Calculated properties

PET-OMat-S (machine-learned potential) gives Li$_{2}$Sr$_{2}$PBi in P$\bar{6}$m2 an elastic tensor component C$_{44}$ of 28.33 GPa, an isotropic Poisson ratio (VRH) of 0.196, a speed of sound (longitudinal, polycrystalline) of 3.937 km s⁻¹, a polycrystalline shear wave velocity of 2.421 km s⁻¹ and a Debye temperature from elastic constants of 268.1 K.

LDA predicts that Y$_{2}$InCu$_{3}$ in P4mm has an average DOS within approximately ±0.2 eV of the Fermi level of 0.615 states/eV per atom.

r²SCAN gives strontium zirconate in R$\bar{3}$ (remark: doubtful: two programs disagree under PBEsol) a κ$_{L}$ along the c axis at 300 K of 6.282 W/mK. In experiments on SrZrO3 (Pnma), the thermal conductivity is 0.0226 W/(cm K), or 2.26 W/(m K) (ceramic, 298.2 K, 88% dense).

PBEsol predicts that ordered Cd$_{0.5}$Zn$_{0.5}$Te in Pmm2 (+1% equibiaxial strain in (001)) has a strain energy of 0.963 meV atom⁻¹ and an average of the two in-plane principal stresses (tension taken as positive) of 0.494 GPa.